DFT results

Ag2CdSnTe2Se2 [Fmm2, orthorhombic] | HSE06 hybrid DFT | computed bandgap energy: 0.4 eV
MnCo3B4 [Pm], (012) surface | RPBE | RPBE adsorption energy of H: -0.35 eV | RPBE adsorption energy of Cl: -0.60 eV | ΔE_H* − ΔE_Cl* (RPBE): 0.25 eV
CaPdBi [Pnma], (101) surface | r2SCAN+rVV10 | electron work function: 3.3 eV
Zr7GeO16 [P1, triclinic] | r2SCAN meta-GGA | G: 79 GPa | elastic modulus (E): 207 GPa
Sc15Ta16SbO64 [C2, monoclinic] | r2SCAN meta-GGA | ρ_calc: 6.95 g/cm³ | decomposition energy (negative if stable): 12 meV atom⁻¹ | cohesion energy: 7.28 eV per atom
AgCdAlTe3 [Cm] | r2SCAN meta-GGA | ρ_calc: 5.41 g/cm³ | decomposition energy (negative if stable): 19 meV atom⁻¹ | cohesion energy: 2.85 eV per atom
Y2AgTe [Cmcm, orthorhombic] | r2SCAN+rVV10 | mean atomic volume: 27 A^3/atom
gamma-CuBr [F-43m, cubic] | HSE06+D3 | formation energy: -0.4 eV per atom; vs lab value: formation enthalpy -25.3 kcal/mol (298 K)